First-principles data

| formula | system | method | remark | result |
|---|---|---|---|---|
| the reaction AlFI2* → AlI2* + F* on Al-terminated γ-TiAl(110) | - | RPBE//rev-vdW-DF2 | this method puts whole depositions too far uphill | surface reaction energy ΔE, each adsorbate in its own cell 0.32 eV |
| glassy Na2Si2O5 | reaction Si-O + H2O → Si-OH + H-O of one molecule with one Si-O bond, single typical site, bond length 1.63 Å, target Si coordination: 4 O, leaving O coordination: 2 Si and 1 Na, angles to the bond at O: 117°, 122° | rev-vdW-DF2 on r2SCAN+rVV10 geometries | the same calculation in r2SCAN+rVV10 missed its lab check on reaction energies; a learned potential made the glass; other bonds change too; the search is unsure in glasses with a metal | energy of reaction from the separated gas molecule and glass, negative when energetically favored 0.12 eV |
| surface reaction cyclo[C(CH2CH3)(SiI)CHCHCHCH](ads) → EtCp(ads) + SiI(ads) on NiSi(111) with mixed Ni/Si termination | - | optB88-vdW//rev-vdW-DF2 | not checked against measurements | surface reaction energy ΔE, each adsorbate in its own cell -1.00 eV |
| surface reaction CHCHO(ads) + O(ads) → CHCO(ads) + OH(ads) on Mo(111) | - | rev-vdW-DF2 | not checked against measurements | surface reaction energy ΔE, each adsorbate in its own cell 0.12 eV |
| surface reaction Rh(CH2CHCH2)3(ads) + O(ads) → Rh(CH2CHCH2)2(ads) + CH2CHCH2O(ads) on Rh(111) | - | rev-vdW-DF2 | this method puts whole depositions too far uphill | surface reaction energy ΔE, each adsorbate in its own cell -1.78 eV |
| clean TiN(100) surface | reaction [C4H9S]* + HfCl4 → Cl* + [C4H9S]HfCl3 at a full inhibitor layer of butanethiol (bound by BuSH → C4H9S* + ½ H2; 5.6 per nm²), less one molecule per cell,, supercell area of 1.78 nm² | r2SCAN+rVV10 | not checked against measurements; in the adsorbed product the ligand only bridges to the surface; other bonds change too; the reference layer relaxed to a lower form | ΔEr for forming the adsorbed products from the non-interacting reactants 0.04 eV |
| Si2* ⟶ 2 Si* on RuAl(100) with Al termination | - | r2SCAN+rVV10//rev-vdW-DF2 | not checked against measurements | surface reaction energy ΔE, each adsorbate in its own cell 0.28 eV |
| the reaction CH3CCHCCH* → CH2CCHCCH* + H* on Al/Ir-terminated IrAl(110) | - | r2SCAN+rVV10//rev-vdW-DF2 | not checked against measurements | surface reaction energy ΔE, each adsorbate in its own cell 0.08 eV |
| Si(001)-(2×1) with no spectator adsorbates around the reaction site | reaction SnH2* → Sn* + H2(g) (elimination from an adsorbed fragment; the group's H leaves with one of its own H atoms) bridging neighbouring atoms of two dimers in one row (Si and Si), surface supercell of 2.36 nm² | rev-vdW-DF2//r2SCAN+rVV10 | not checked against measurements; a state with two lone dangling bonds may have a lower, spin-polarized form | reaction energy to the separated products -0.05 eV; surface reaction energy excluding product desorption -0.13 eV; E_des (product) 0.08 eV |
| InP(100)-(2×2), ending in P dimers with one H each | etch step *In + *PH2 + HF(g) → *In-F + PH3(g) (HF turning PH2 into PH3; once the site has reacted with 1 HF), cell area 1.39 nm² | HSE06-D3(BJ)//r2SCAN+rVV10 | not checked against measurements; other bonds change too | overall reaction energy at the most favorable site found, separated reactants to separated products 1.97 eV |
| a-SiO2 (4.1 OH/nm²) | reaction O-H* + Hf(NEtMe)4 → O-Hf(NEtMe)3* + HNEtMe (Hf(NEtMe)4 = tetrakis(ethylmethylamido)hafnium) at a full inhibitor layer of acetic acid (bound by AcOH + OH* → C2H3O2* + H2O; 3.4 per nm²), supercell area of 1.45 nm² | ωB97M-V//r2SCAN+rVV10 | not checked against measurements; one patch of a glass that a learned potential made; the slab has a lower form | ΔEr for forming the adsorbed products from the non-interacting reactants -1.40 eV; overall energy change of reaction from isolated reactants to isolated products -1.23 eV |
| *SiCl2I → *SiCl2 + *I on t-MoSi2(112) (tetragonal phase, Si-terminated) | - | optB88-vdW//rev-vdW-DF2 | not checked against measurements | surface reaction energy ΔE, each adsorbate in its own cell -0.34 eV |